{"formula": "CuHg2InSe4", "sg": "I-42m", "case": "temperature: 300", "xc": "HSE06", "remark": "k-mesh untested", "HSE06 BTE lattice thermal conductivity κL in the best-conducting direction at 300 K [W/(m K)]": 1.63, "isotopically pure mean κL at 300 K (HSE06, BTE) [W/(m K)]": 1.48, "lattice thermal conductivity κa at 300 K (Boltzmann transport, HSE06 hybrid functional) [W/(m K)]": 1.63, "phononic thermal conductivity κph parallel to the crystallographic b axis at 300 K from the BTE at the HSE06 level [W/(m K)]": 1.63, "c-axis κl at T = 300 K obtained by solving the BTE at the HSE06 level [W/(m K)]": 1.17}